rhombohedral Rb$_2$BaCr$_2$O$_8$ (space group R$\bar{3}$m) by r2SCAN meta-GGA -> absolute value of eQV_zz/h at the barium nucleus 106 MHz, highest-frequency Ba NQR line 53.1 MHz, zz component of the Cr electric-field-gradient tensor in its principal axis system 0.42 ×10²¹ V/m², Cr quadrupolar asymmetry parameter η$_Q$ 0.00, absolute value of eQV_zz/h at the chromium nucleus 1.52 MHz, highest-frequency Cr NQR line 0.759 MHz
tetragonal SrZnAl$_3$ (space group I4mm) by r2SCAN meta-GGA -> absolute value of eQV_zz/h at the zinc nucleus 7.98 MHz, highest-frequency Zn NQR line 2.39 MHz
tetragonal Ca$_2$Mn$_2$Si$_3$O$_{12}$ (space group I4$_1$/acd) by r2SCAN+U -> absolute value of eQV_zz/h at the manganese nucleus 28.4 MHz, highest-frequency Mn NQR line 8.26 MHz
Sc8Ni2Zn (space group C2/m) by r2SCAN meta-GGA -> absolute value of eQV_zz/h at the zinc nucleus 12.1 MHz, highest-frequency Zn NQR line 3.57 MHz
monoclinic La$_2$CrO$_6$ (space group C2/c) by r2SCAN meta-GGA -> absolute value of eQV_zz/h at the chromium nucleus 5.22 MHz, highest-frequency Cr NQR line 2.75 MHz
monoclinic Rb$_2$ZnAsH (space group P2$_1$/m) by r2SCAN+rVV10 -> absolute value of eQV_zz/h at the arsenic nucleus 47.2 MHz, highest-frequency As NQR line 24.1 MHz, zz component of the H electric-field-gradient tensor in its principal axis system 0.58 ×10²¹ V/m², H quadrupolar asymmetry parameter η$_Q$ 0.11, absolute value of eQV_zz/h at the hydrogen nucleus 0.040 MHz, highest-frequency H NQR line 0.031 MHz
monoclinic SrCaN (space group C2/m) by r2SCAN+rVV10 -> absolute value of eQV_zz/h at the calcium nucleus 1.56 MHz, highest-frequency Ca NQR line 0.320 MHz, zz component of the N electric-field-gradient tensor in its principal axis system 1.17 ×10²¹ V/m², N quadrupolar asymmetry parameter η$_Q$ 0.01, absolute value of eQV_zz/h at the nitrogen nucleus 0.580 MHz, highest-frequency N NQR line 0.436 MHz
triclinic C$_7$H$_6$ClNO$_5$ (space group P$\bar{1}$) by r2SCAN+rVV10 -> absolute value of eQV_zz/h at the chlorine nucleus 73.0 MHz, highest-frequency Cl NQR line 36.6 MHz